## InSe(0001) (P6$_{3}$/mmc) on rhombohedral CrCl$_{3}$(0001)
r2SCAN+rVV10 with HSE06 band edges results
band offset VBM(film) − VBM(substrate): 2.74 eV
band offset CBM(film) − CBM(substrate): -0.0480 eV